Simulation summary

According to r2SCAN+D3(BJ), a sheet of MoVTe4 (space group Cm) (1 layer) (remark: doubtful) has a mean density of states in a window of roughly ±0.2 eV centred on E$_{F}$ of 0.413 states/eV per atom.

According to EAM (force field), MgZr3 (space group R-3m) has a bulk elastic modulus of 86 GPa.